Computed values

crystal  symmetry  case  method  remark  result
α-Al₂O₃  -  vacancy-Si pair (V(Al)–Si(Al)), charge -1, spin 1/2, about C1 symmetry, nucleus: Al with 6 O at 1.84 to 1.99 Å, 1.99 Å from the atom with the most spin  DFT-HSE06  the isotropic part lacks core polarization  principal ²⁷Al hyperfine coupling of smallest magnitude -10.3 MHz; aluminum-27 A-tensor principal value ranked second by magnitude -13.2 MHz; principal ²⁷Al hyperfine coupling of largest magnitude -13.3 MHz
a 2-atom Rh cluster on α-cristobalite SiO2(101) with 4.9 Si-CH3 per nm²  -  unreacted with the surface  rev-vdW-DF2  the same calculation in r2SCAN+rVV10 missed its lab check; rests on an intact structure that is metastable against reacting with the surface  energy of the heaped or upright form less the flat-lying form 0.34 eV
gas-phase dissociative electron attachment e⁻ + Ti(OiPr)2 → Ti(OiPr)⁻ + OiPr  -  -  ωB97M-V//ωB97X-D3(BJ)  not checked against measurements  reaction threshold energy from thermochemistry at 0 K 4.17 eV
amorphous phase of In-Ga-Zn-O with 4:1:1 cation stoichiometry  -  In atom (bonded to 6 O; 2.70 Å from the defect) at interstitial H (charge -1; as a hydroxyl; nearest metals In at 2.3 Å, Zn at 2.4 Å, In at 2.6 Å, In at 2.7 Å and In at 3.4 Å)  HSE06 on r²SCAN geometries  such values missed their lab check, which had only other elements; a learned potential made the glass; it may ionize in a larger cell; metals trap two of the electrons, and in HSE06 such forms are almost never as stable as charge +1; includes a lasting rearrangement of the glass  ¹¹⁵In quadrupolar coupling constant C_Q 152 MHz
Pca2₁ Hf₀.₅Zr₀.₅O₂ with 6.25% Si on the cation sites  -  stress-free, one quasi-random Hf15Zr15Si2O64 cell, single domain, axis 1 the long one and 3 along the polarization as counted from fluorite  DFT (LDA)  not checked against measurements  elastic stiffness C11 328 GPa; elastic stiffness C22 351 GPa; elastic stiffness C33 369 GPa; elastic stiffness C23 112 GPa; elastic stiffness C13 101 GPa; elastic stiffness C12 118 GPa
the aqueous equilibrium C3H3O4⁻ ⇌ C3H2O4²⁻ + H⁺  -  ligand, in any protonation state: malonate  PBE0-D3(BJ)/SMD//B3LYP-D4 with 12 explicit outer waters  the method's mean absolute error on like measurements is 1.6 log units; a structure keeps a stray imaginary mode  pKa value at 25 °C 4.8
pair of neutral Mg and Ru atoms in vacuum  -  lowest electronic state found, classical scattering by the repulsive part of the potential, by centre-of-mass energy  scalar-relativistic ωB97M-V  not checked against measurements  σm at 100 eV 3.52 Å²; σm at 300 eV 2.09 Å²; σm at 1000 eV 1.02 Å²; σm at 3000 eV 0.487 Å²
gas-phase dissociation PtMe3⁻ → PtMe2 + CH3⁻  -  -  ωB97M-V//ωB97X-D3(BJ)  not checked against measurements  dissociation energy at 0 K 3.25 eV
rutile SnO₂  -  Ga on the Sn site (Ga(Sn)), in its lowest form at each charge  DD-r²SCAN  the supercell may bias an open shell's anisotropy; not checked against measurements  formation energy shift per percent of tensile biaxial (001) strain, q = +1, at EF = EV 14 meV/%; strain derivative of the defect formation energy under uniaxial tension along [100], charge state +1, Fermi level at the VBM 3 meV/%
gaseous BH2(NH3)  -  name: amminedihydridoboron  ωB97M-V//ωB97X-D3(BJ)  -  E(cation//cation) − E(cation//neutral) -0.53 eV
N occupying the oxygen site in amorphous 3:2:1 In-Ga-Zn oxide  -  at an O site originally bonded to Ga at 2.00 Å, In at 2.15 Å, In at 2.17 Å, In at 2.23 Å, Fermi level at the conduction band minimum, against ½N2 and ½O2  HSE06 (relaxed in HSE06)  a learned potential made the glass; not checked against measurements, and a related check on crystals missed; one site in one model  formation energy of the defect in the +1 charge state 5.82 eV; formation energy of the defect in the 0 charge state 5.07 eV
w-AlN:Lu with Lu at 8.33% of cation sites  -  (0001) film at +1% biaxial strain, one quasi-random Al44Lu4N48 cell  DFT (LDA)  the same calculation in r2SCAN+rVV10 missed its lab check  high-frequency relative permittivity ε∞ perpendicular to c 4.73; ε∞ parallel to c 4.94
the reaction Ir(EtCp)(CO)2* → Ir(EtCp)(CO)* + CO* on Ir(111)  -  -  r²SCAN+rVV10//rev-vdW-DF2  the same calculation in rev-vdW-DF2 missed its lab check  transition-state energy relative to the adsorbed reactant 0.17 eV; transition-state energy referenced to the vapour-phase reactant -4.04 eV
Ir₂Y₅  C2/c  r2SCAN structure, axes b < c < a  DFT-r2SCAN  -  ρ×λ figure of merit (constant mean free path, from the isotropic average of the conductivity tensor) 31.0 ×10⁻¹⁶ Ω m²
NH₂/NH-terminated amorphous Si₃N₄ (4.3 NH₂/nm², 4.3 NH/nm²)  -  reaction N-H* + Hf(NMe2)4 → N-Hf(NMe2)3* + HNMe2 (Hf(NMe2)4 = tetrakis(dimethylamido)hafnium) at a full inhibitor layer of HCOOH (bound by HCOOH + NH2* → CHO2* + NH3; 4.3 per nm²), less one molecule per cell,, 1.16 nm² cell  r²SCAN+rVV10  an unconfirmed saddle; one patch of a glass that a learned potential made; the slab has a lower form  Bader charge of the reacting Hf atom at the transition state 2.50 e
gas-phase reaction LaCp2(SiMe3) → LaCp2 + SiMe3  -  -  a collision-limit estimate on r²SCAN-D4//PBE0-D3(BJ)  not checked against measurements  upper limit of log10 k∞ (k∞ in s⁻¹) at 200 °C -3.8; upper limit of log10 k∞ (k∞ in s⁻¹) at 300 °C 0.2; upper limit of log10 k∞ (k∞ in s⁻¹) at 400 °C 3.0